First-principles data

Q: What does r²SCAN give for HfTiCoRh (space group F-43m)?
A: The Re ε$_r$ at 633 nm wavelength is 4.9 and the imaginary part of the dielectric function at 633 nm is 19.

Task: estimate the r²SCAN result for yttrium aluminum carbide (Y$_5$Al$_3$C$_4$) (space group P4/mbm, no. 127).
Answer: Re ε$_r$ at 633 nm wavelength 10 and imaginary part of the dielectric function at 633 nm 14

Task: estimate the r²SCAN result for Sc$_5$Mg$_2$Pd$_2$Au intermetallic (space group P4/mbm, no. 127).
Answer: Re ε$_r$ at 633 nm wavelength -6.1 and imaginary part of the dielectric function at 633 nm 17

Q: What does r²SCAN give for scandium indium oxide (Sc$_4$In$_2$O) (space group I4/mmm, no. 139)?
A: The Re ε$_r$ at 633 nm wavelength is -1.7 and the imaginary part of the dielectric function at 633 nm is 15.

Q: What does r²SCAN give for strontium palladium antimonide (Sr$_3$Pd$_3$Sb) (space group Cmcm, no. 63)?
A: The Re ε$_r$ at 633 nm wavelength is 0.72 and the imaginary part of the dielectric function at 633 nm is 12.

Q: What does r²SCAN give for lutetium manganese germanide (LuMn$_2$Ge$_2$) (space group I4/mmm, no. 139)?
A: The Re ε$_r$ at 633 nm wavelength is 3.8 and the imaginary part of the dielectric function at 633 nm is 16.

Q: What does r²SCAN give for CLa$_4$S$_3$ (space group P2/c, no. 13)?
A: The Re ε$_r$ at 633 nm wavelength is 2.7 and the imaginary part of the dielectric function at 633 nm is 3.4.

Q: What does r²SCAN give for BaCa$_2$Zn intermetallic (space group I4/mmm, no. 139)?
A: The Re ε$_r$ at 633 nm wavelength is -9.7 and the imaginary part of the dielectric function at 633 nm is 7.3.